Simulation summary

formula; space group; case; functional; remark; result; expt.
Ti7WC16O48; P-1, No. 2; -; r2SCAN; -; V/N 11.7 A^3/atom; -
platinum silver hydride Pt2AgH2; I4/mmm, No. 139; (001) slab; RPBE; on (001), nearest to Pt; "DFT-RPBE H2 dissociation barrier starting from the gas-phase molecule 0.47 eV; RPBE transition-state energy for H2 dissociation 0.47 eV; DFT-RPBE energy of side-by-side H2 dissociation products -0.66 eV"; -
lanthanum indium telluride La2InTe; Cmcm, No. 63; (111) slab; r²SCAN+rVV10; -; γ_surf 0.79 J m-2; -
scandium oxide Sc2O3; R-3c, No. 167; -; r2SCAN; -; "high-frequency relative permittivity 4.39; wavenumber of the lowest optical phonon at the Γ point 209 cm⁻¹; highest zone-centre phonon wavenumber with the longitudinal-optical (LO) correction 729 cm⁻¹"; Sc2O3 (Ia-3): electronic permittivity 4 (square of refractive index)
intermetallic MgTiRh (001) surface; P4/nmm, No. 129; -; r2SCAN; -; γ_surf 0.70 J m-2; -
CaTa2N4; Cmcm; -; r2SCAN; -; heat of formation -1.39 eV atom⁻¹; -
niobium cadmium nitride Nb3Cd2N; P4132, No. 213; -; r2SCAN; -; heat of formation -0.43 eV atom⁻¹; -
TiSrTeO6; P312, No. 149; -; r2SCAN; -; heat of formation -2.46 eV atom⁻¹; -
potassium magnesium chloride KMgCl3; Pnma, No. 62; -; r2SCAN; -; "density 2.34 g cm⁻³; energy relative to competing phases 9 meV per atom; cohesion energy 3.50 eV atom⁻¹"; density 2.34 g/cm³ (orthorhombic perovskite, single crystal, direct density measurement)
intermetallic WPd4; R-3m, No. 166; -; r²SCAN+rVV10; -; "shear modulus of elasticity 36 GPa; Young modulus 103 GPa"; -
TiNbBe4; F-43m; -; r2SCAN; -; "shear modulus of elasticity 114 GPa; Young modulus 269 GPa"; -
NiAs-type BaO; P63/mmc, No. 194; -; a fit to the RPA's screening (on r²SCAN's bands); -; inverse screening length 1.35 Å⁻¹; -